With r2SCAN+rVV10, we obtain for the reaction Ga(C2H5)3(g) → Ga(C2H5)2* + C2H5* (dissociative adsorption; Ga(C2H5)2 goes to the As atom and C2H5 to the Ga atom) at two bonded surface atoms (bare Ga and bare As) on clean GaAs(111)A-2×2 (1.66 nm² cell) a Bader charge of the reacting As atom at the transition state of -0.67 e and a Bader charge of the reacting C atom at the transition state of -0.42 e.